Computed values

1. MgNi3Al9 [C2/m]: DFT-r2SCAN interband ε2 (3 eV) 18, interband ε2 (5 eV) 7.1
2. Ca3MgCu [#11]: DFT-r2SCAN interband ε2 (0.5 eV) 79, interband ε2 (0.75 eV) 45, interband ε2 (1 eV) 24, interband ε2 (1.25 eV) 16, interband ε2 (1.5 eV) 9.7, interband ε2 (2 eV) 4.9
3. Sr2Pt3Ga5 [#72]: DFT-r2SCAN interband ε2 (3 eV) 9.4, interband ε2 (5 eV) 7.7
4. Y3NiPt2Zn3 [#189]: DFT-r2SCAN interband ε2 (0.5 eV) 103, interband ε2 (0.75 eV) 60, interband ε2 (1 eV) 31, interband ε2 (1.25 eV) 26, interband ε2 (1.5 eV) 22, interband ε2 (2 eV) 14
5. La2AuIn2 [#12]: DFT-r2SCAN interband ε2 (3 eV) 8.4, interband ε2 (5 eV) 7.5
6. CaMg6Zn2 [#123]: DFT-r2SCAN interband ε2 (0.5 eV) 73, interband ε2 (0.75 eV) 50, interband ε2 (1 eV) 35, interband ε2 (1.25 eV) 27, interband ε2 (1.5 eV) 25, interband ε2 (2 eV) 15
7. Zr2Rh2Au [#127]: DFT-r2SCAN interband ε2 (0.5 eV) 100, interband ε2 (0.75 eV) 57, interband ε2 (1 eV) 38, interband ε2 (1.25 eV) 24, interband ε2 (1.5 eV) 20, interband ε2 (2 eV) 17
8. Zr3Ir2Sn3 [P-62m]: DFT-r2SCAN interband ε2 (3 eV) 18, interband ε2 (5 eV) 11
9. Nb2Ir2Au [#127]: DFT-r2SCAN interband ε2 (0.5 eV) 72, interband ε2 (0.75 eV) 50, interband ε2 (1 eV) 32, interband ε2 (1.25 eV) 24, interband ε2 (1.5 eV) 21, interband ε2 (2 eV) 23
10. Fe2PtAl [#216]: DFT-r2SCAN interband ε2 (0.5 eV) 31, interband ε2 (0.75 eV) 20, interband ε2 (1 eV) 12, interband ε2 (1.25 eV) 21, interband ε2 (1.5 eV) 26, interband ε2 (2 eV) 17
11. SrLa2As3 [#164]: r²SCAN+rVV10 interband ε2 (3 eV) 5.6, interband ε2 (5 eV) 7.1
12. Zn5Ge [#65]: DFT-r2SCAN interband ε2 (3 eV) 8.3, interband ε2 (5 eV) 2.0